Relaxed structures from a DFT study of these cases:
- Pd in place of one Rh atom in the top plane of the Rh(100) surface
- Pd in place of one Rh atom 1.8 Å below the Rh(100) surface
- Pd in place of one Rh atom 3.7 Å below the Rh(100) surface

They can include metastable forms, forms that only their symmetry keeps from distorting, and reference structures, such as a clean host or a free molecule. Many lattices were held, and may come from another functional. Learned potentials proposed many of the starting structures, and made any amorphous part.

A slab (1 Pd and 47 Rh atoms), relaxed in rev-vdW-DF2 with the first 16 atoms held:
48
Lattice="7.6136 0 0 0 7.6136 0 0 0 23" pbc="T T F"
Rh 1.903 0 5.5
Rh 5.71 0 5.5
Rh 0 1.903 5.5
Rh 3.807 1.903 5.5
Rh 1.903 3.807 5.5
Rh 5.71 3.807 5.5
Rh 0 5.71 5.5
Rh 3.807 5.71 5.5
Rh 0 0 7.403
Rh 3.807 0 7.403
Rh 1.903 1.903 7.403
Rh 5.71 1.903 7.403
Rh 0 3.807 7.403
Rh 3.807 3.807 7.403
Rh 1.903 5.71 7.403
Rh 5.71 5.71 7.403
Rh 1.903 0.002 9.297
Rh 5.71 0.001 9.293
Rh -0.001 1.903 9.293
Rh 3.808 1.903 9.293
Rh 1.903 3.805 9.297
Rh 5.71 3.806 9.293
Rh 3.809 5.71 9.297
Rh 7.612 5.71 9.297
Rh 1.903 1.903 11.216
Rh 5.71 1.903 11.213
Rh 0.002 3.809 11.216
Rh 3.805 3.809 11.216
Rh 1.903 5.71 11.224
Rh 5.71 5.71 11.216
Rh 0.002 7.612 11.216
Rh 3.805 7.612 11.216
Rh 1.903 0.001 13.12
Rh 0.003 1.903 13.109
Rh 3.804 1.903 13.109
Rh 1.903 3.806 13.12
Rh 5.71 3.81 13.109
Rh -0.001 5.71 13.12
Rh 3.808 5.71 13.12
Rh 5.71 7.611 13.109
Rh 3.831 0.024 14.945
Rh 7.589 0.024 14.945
Rh 1.903 1.904 14.938
Rh 5.71 1.903 14.933
Rh 3.831 3.783 14.945
Rh 7.589 3.782 14.945
Rh 5.71 5.71 14.938
Pd 1.903 5.71 15.074

A slab (1 Pd and 47 Rh atoms), relaxed in rev-vdW-DF2 with the first 16 atoms held:
48
Lattice="7.6136 0 0 0 7.6136 0 0 0 23" pbc="T T F"
Rh 1.903 0 5.5
Rh 5.71 0 5.5
Rh 0 1.903 5.5
Rh 3.807 1.903 5.5
Rh 1.903 3.807 5.5
Rh 5.71 3.807 5.5
Rh 0 5.71 5.5
Rh 3.807 5.71 5.5
Rh 0 0 7.403
Rh 3.807 0 7.403
Rh 1.903 1.903 7.403
Rh 5.71 1.903 7.403
Rh 0 3.807 7.403
Rh 3.807 3.807 7.403
Rh 1.903 5.71 7.403
Rh 5.71 5.71 7.403
Rh 1.904 -0.001 9.293
Rh 5.71 -0.001 9.293
Rh 0 1.903 9.3
Rh 3.807 1.903 9.297
Rh 1.904 3.807 9.293
Rh 5.71 3.807 9.293
Rh 0 5.71 9.297
Rh 3.807 5.71 9.294
Rh 1.918 1.903 11.205
Rh 5.696 1.903 11.205
Rh 0 3.821 11.205
Rh 3.807 3.81 11.217
Rh 1.907 5.71 11.217
Rh 5.707 5.71 11.217
Rh 0 7.599 11.205
Rh 3.807 7.61 11.217
Pd 0 1.903 13.107
Rh 3.807 1.903 13.119
Rh 1.914 3.818 13.124
Rh 5.699 3.818 13.124
Rh 0 5.71 13.119
Rh 3.807 5.71 13.137
Rh 1.915 7.603 13.124
Rh 5.699 7.603 13.124
Rh 3.807 0.006 14.96
Rh 1.913 1.903 14.963
Rh 5.701 1.903 14.963
Rh 0 3.816 14.963
Rh 3.807 3.801 14.96
Rh 1.897 5.71 14.96
Rh 5.717 5.71 14.96
Rh 0 7.604 14.963

A slab (1 Pd and 47 Rh atoms), relaxed in rev-vdW-DF2 with the first 16 atoms held:
48
Lattice="7.6136 0 0 0 7.6136 0 0 0 23" pbc="T T F"
Rh 1.903 0 5.5
Rh 5.71 0 5.5
Rh 0 1.903 5.5
Rh 3.807 1.903 5.5
Rh 1.903 3.807 5.5
Rh 5.71 3.807 5.5
Rh 0 5.71 5.5
Rh 3.807 5.71 5.5
Rh 0 0 7.403
Rh 3.807 0 7.403
Rh 1.903 1.903 7.403
Rh 5.71 1.903 7.403
Rh 0 3.807 7.403
Rh 3.807 3.807 7.403
Rh 1.903 5.71 7.403
Rh 5.71 5.71 7.403
Rh 1.902 0 9.294
Rh 5.711 0 9.294
Rh 0 1.892 9.286
Rh 3.807 1.904 9.294
Rh 1.915 3.807 9.286
Rh 5.699 3.807 9.286
Rh 0 5.722 9.286
Rh 3.807 5.709 9.294
Rh 0 0 11.22
Rh 3.807 0 11.223
Rh 1.919 1.888 11.219
Rh 5.695 1.888 11.219
Pd 0 3.807 11.218
Rh 3.807 3.807 11.22
Rh 1.919 5.726 11.219
Rh 5.695 5.726 11.219
Rh 1.905 0 13.132
Rh 5.709 0 13.132
Rh 0 1.893 13.141
Rh 3.807 1.902 13.132
Rh 1.913 3.807 13.141
Rh 5.7 3.807 13.141
Rh 0 5.72 13.141
Rh 3.807 5.712 13.132
Rh 0 0 14.954
Rh 3.807 0 14.962
Rh 1.903 1.904 14.963
Rh 5.71 1.904 14.963
Rh 0 3.807 14.957
Rh 3.807 3.807 14.954
Rh 1.903 5.71 14.963
Rh 5.71 5.71 14.963
